Computed values

* SnWO4 in Pnna: DFT-r2SCAN formation energy per atom -2.02 eV/atom; vs measured: SnWO4 (phase not stated): formation enthalpy -1163 kJ/mol (298 K)
* Ti2CBr2 in P-3m1: r2SCAN+D4 formation energy per atom -1.28 eV/atom
* Ta₄ReSi₂As in I4/mcm: DFT-PBEsol formation energy per atom -0.49 eV/atom
* tricopper arsenide in P6₃/mmc: DFT-r2SCAN formation energy per atom 0.06 eV/atom; vs measured: Cu3As (phase not stated): formation enthalpy -2.8 kcal/mol (298 K)